Calculated properties

r2SCAN+rVV10//rev-vdW-DF2 predicts that the reaction Al(iPr-amd)I* → Al(iPr-amd)* + I* on Al/Cu-terminated η2-CuAl(001) (axes b < c < a) (iPr-amd: N,N'-diisopropylacetamidinate) (remark: the same calculation in rev-vdW-DF2 missed its lab check; the top lies below the separated reactants or products) has a reaction barrier measured from the adsorbed reactant of 0.63 eV.
rev-vdW-DF2 predicts that the reaction Ru(C6H6)(chd)* → Ru(C6H6)* + chd* on Ru(0001) precovered with 3.8 NH per nm² (1.59 nm² cell, chd: 1,3-cyclohexadiene) (remark: this method missed its lab check on clean surfaces' barriers; the clean surface's value is doubtful; only an estimate, as no saddle converged; it binds differently on the clean surface) has a change in apparent activation energy relative to the clean surface, both measured from the gas phase of 3.28 eV.
HSE06 on r2SCAN geometries gives an H atom (neighbours Zn at 1.82 Å (which has 3 O), In at 1.88 Å (3 O); nearest O at 2.48 and 2.75 Å) at an O vacancy with one H 2.7 Å away (charge 0; as H on metal; the missing O was bonded to 1 In, 1 Ga and 1 Zn; the metals nearest to the vacant site are In at 2.0 Å, Zn at 2.1 Å, Zn at 2.3 Å, Zn at 3.1 Å and In at 3.2 Å) in amorphous form of InGaZnO4 (remark: a learned potential made the glass; the structure isn't a minimum in HSE06; it may ionize in a larger cell; this form is never the stable one in HSE06) an integrated s spin density within the atom's PAW sphere of 0.041 electrons.
HSE predicts that a missing O atom paired with substitutional Mg on the Hf site in ordered Hf0.5Zr0.5O2 (No. 7) (polar orthorhombic phase, Hf and Zr in alternate (001) planes, charge +1, spin 1/2, on the O site with 2 Hf and 1 Zr at a mean 2.11 Å, about C1 symmetry, nucleus: Hf with 7 O at 2.03 to 2.28 Å, 3.16 Å from the atom with the most spin) (remark: this charge is never the stable one; the isotropic part lacks core polarization) has an isotropic component of the ¹⁷⁷Hf hyperfine tensor of -1.31 MHz and an axial part (A∥ − A_iso)/2 of the ¹⁷⁷Hf hyperfine tensor of 0.12 MHz.